Calculated properties

layered hexagonal GaN alloyed with Mg and Hf (12.5% and 12.5% of the cation sublattice, respectively), flat layers imposed, fully relaxed, single Ga36Mg6Hf6N48 SQS by GGA-PBEsol (remark: not checked against measurements) -> lattice constant a 3.398 Å, lattice constant c 4.626 Å
In2O3 with an amorphous structure, In atom (bonded to 5 O; 2.83 Å from the defect) at an O vacancy (charge +2; the missing O was bonded to 4 In; nearest metals In at 2.5 Å, In at 2.6 Å, In at 2.6 Å, In at 2.8 Å and In at 3.3 Å) by r²SCAN (remark: such values missed their lab check, which had only other elements; a learned potential made the glass) -> quadrupole coupling C_Q of ¹¹⁵In -242 MHz, field-gradient asymmetry η 0.86
M-phase (P21/c) ZrO2 (-111) film with 6 layers of metal ions and vacuum on both sides, pristine surface by r²SCAN+rVV10 (remark: not checked against measurements; the k-mesh can miss a band edge) -> electron affinity (from the bulk band edge, mean of both faces) 3.02 eV
the gas-phase dissociative electron attachment e⁻ + GeHBr2 → GeHBr + Br⁻ by r²SCAN-D4//ωB97X-D3(BJ) (remark: not checked against measurements) -> thermochemical threshold energy at 0 K -1.05 eV
elementary step *CH3O → *CH3 + *O over Sc/Si-terminated ScSi(010) (lattice parameters ordered c < a < b) by optB88-vdW//rev-vdW-DF2 (remark: not checked against measurements; the program warned about an electronic state) -> reaction energy (each species adsorbed separately) -0.83 eV
clean amorphous InGaZnO4 surface, C atom (bonded to O and Co, and to O of the surface) of intact adsorbed CoCp(CO)2, areal coverage of 0.86 per square nanometer by r²SCAN ΔSCF on r²SCAN+rVV10 geometries (remark: its lab check passed, but had no case like this; one small patch, and a learned potential made the glass; a bond of the surface opens; less sure, as electrons probably drifted into a level that the hole pulls down) -> core-level C 1s binding energy (from the vacuum level of the adsorbate-free surface, calibrated to one measured line) 293.27 eV
H-covered Si(110), reaction SiHCl3(g) + H* → SiHCl2* + HCl(g) (exchange with a surface group; the two bonds swap partners) at a surface Si atom, 1.25 nm² cell by HSE06-D3(BJ)//r²SCAN+rVV10 (remark: not checked against measurements) -> adsorption energy before reaction (negative if bound) -0.38 eV, reaction energy (from the separated reactants to the separated products) 0.56 eV, reaction energy (from the separated reactants to the adsorbed products, before desorption) 0.30 eV, desorption energy of the gaseous product 0.25 eV
amorphous SiO2 with 4.1 OH per nm², reaction O-H* + Hf(NMe2)4 → O-Hf(NMe2)3* + HNMe2 (Hf(NMe2)4 = tetrakis(dimethylamido)hafnium) at a full inhibitor layer of trimethoxy(propyl)silane (bound by Si(nPr)(OMe)3 + H* → SiC5H13O2* + CH4O; 2.8 per nm²), less one molecule per cell,, 1.45 nm² cell, gas at 10 Pa by transition-state theory on HSE06-D3(BJ)//r²SCAN+rVV10 (remark: not checked against measurements; one patch of a glass that a learned potential made; the slab has a lower form; with estimated vibrations) -> log10 of the net rate per site in s⁻¹, ignoring competing reactions (150 °C) 3.9, log10 of the net rate per site in s⁻¹, ignoring competing reactions (250 °C) 2.6, log10 of the net rate per site in s⁻¹, ignoring competing reactions (350 °C) 1.5
BH2N(C(CH3)(NCH3))(CH3) adsorbed on Rh(111) by rev-vdW-DF2 -> C-C bond length within the adsorbate 1.50 Å
WOF3 surface species on an WSi2(112) slab (tetragonal, Si-terminated) by rev-vdW-DF2 (remark: this method missed its lab check on binding energies; some starts fell apart, so it may be short-lived) -> harmonic free energy of adsorption at 10 Pa (200 °C) -1.84 eV, harmonic free energy of adsorption at 10 Pa (300 °C) -1.53 eV, harmonic free energy of adsorption at 10 Pa (400 °C) -1.23 eV
unsupported 8-cation-layer (011) slab cleaved from ferroelectric o-HfO2 (Pca21), P along c, 2 F⁻ adsorbed on the P+ surface and 2 F substituting for O on the P− surface per 37 Å² by r²SCAN on r²SCAN+rVV10 geometries (remark: not checked against measurements; it may have no barrier to the lower form; only metastable) -> vacuum level at the polarization's positive face minus that at its negative face 0.35 eV
gaseous Sb(NMe2), name: (dimethylamido)antimony by CCSD(T)//ωB97X-D3(BJ) (remark: not checked against measurements; a ground state's spin is unsure; spin-contaminated) -> vertical ionization energy 6.87 eV